Calculated properties

When Ba3CaRu2O9 (space group P-3m1) is calculated with r2SCAN, the Ba RMS displacement per axis at 0 K is 0.036 Å, the Ca RMS displacement per axis at 0 K is 0.042 Å, the Ru RMS displacement per axis at 0 K is 0.030 Å and the O RMS displacement per axis at 0 K is 0.060 Å.
We ran r2SCAN on LiCuO2 (space group C2/m) and found that its Li RMS displacement per axis at 0 K is 0.090 Å, its Cu RMS displacement per axis at 0 K is 0.038 Å and its O RMS displacement per axis at 0 K is 0.057 Å.